{"compound": "(010) 180° DW in polar Pca21-phase ZrO2", "system": "with the tetragonal pattern kept and the polar layers in register", "method": "r2SCAN+rVV10", "d_mean(Zr) inside a domain [angstrom]": 2.160, "lav(Zr), domain wall [angstrom]": 2.178, "⟨d(Zr)⟩, saddle point of wall motion [angstrom]": 2.165}